Calculated properties

- COH adsorbed on the Co/Si-terminated CoSi2(110) surface: RPBE//rev-vdW-DF2 (remark: the same calculation in rev-vdW-DF2 missed its lab check) formation energy referenced to gas-phase CH4, H2O and H2 2.54 eV
- Ru (space group P63/mmc), (4-1-30) surface, unreconstructed, terrace ending in a close pair of planes, vicinal to (10-10), lowest-energy edge termination in PBEsol, whose least coordinated atom is Ru with 7 neighbours: DFT (PBEsol) (remark: not checked against measurements) surface formation energy 3.73 J m-2
- C15 KBi2, crystal structure from r2SCAN: r2SCAN + Boltzmann transport with a constant mean free path (remark: this method missed its lab check; without dispersion, so weakly bound layers or chains may lie too far apart; the bands' parts of the mean Hall coefficient nearly cancel, so unequal scattering could change even its sign) normal Hall coefficient at 295 K (low field, negative for n-type conduction) -0.605 ×10⁻¹⁰ m³/C
- c-ZrO2 (111) slab in vacuum (Fm-3m, 5 cation layers), in-plane lattice relaxed, with areas as cut, bare, held to its symmetry: r2SCAN+rVV10 (remark: not checked against measurements; keeps its phase only while its symmetry is held) average Bader charge on the cations of cation plane 1, counting inwards from the surface (mean of the two sides) 2.69 e, average Bader charge on the cations of cation plane 2, counting inwards from the surface (mean of the two sides) 2.71 e, average Bader charge on the cations of cation plane 3, counting inwards from the surface (mean of the two sides) 2.71 e
- the gas-phase dissociation GaCl(NMe2) → Ga(NMe2) + Cl: r2SCAN-D4//ωB97X-D3(BJ) (remark: not checked against measurements) BDE(0 K) 2.66 eV
- HfZrO4 (space group Pc), Pt on Hf's site, net spin 1 μB at charge +1 and 0 μB at charge 0: hybrid DFT (HSE06) (remark: the host also self-traps holes; such barriers missed their lab check, and real ones can be far lower) E_b (Marcus), hole capture, q = 0 0.00 eV
- amorphous In-Ga-Zn oxide (In:Ga:Zn = 4:2:3), O atom (neighbours Ga at 1.86 Å (which has 4 O), Ga at 1.88 Å (5 O), Zn at 2.04 Å (5 O), Ga at 2.31 Å (5 O)), defect-free, quenched sample 6: LAK ΔSCF on r2SCAN geometries (remark: not checked against measurements; a learned potential made the glass) O 1s core-level binding energy shift relative to the O average in the defect-free film 0.40 eV
- amorphous SiO2 (OH/Si = 1/6, modeled as Si36O75H6), reaction Si-OH + HCl → Si-Cl + H2O of one molecule with one Si-OH bond, at a representative 1.62 Å Si–O bond, with the attacked Si coordinated by 4 O, and the leaving O by 1 H and 1 Si at 114° to that bond: rev-vdW-DF2 on r2SCAN+rVV10 geometries (remark: the same calculation in r2SCAN+rVV10 missed its lab check on reaction energies; the glass is a bond-switching model) final-state energy relative to the free reactant molecule and pristine glass (by-product in the gas phase, negative if exoergic) 0.30 eV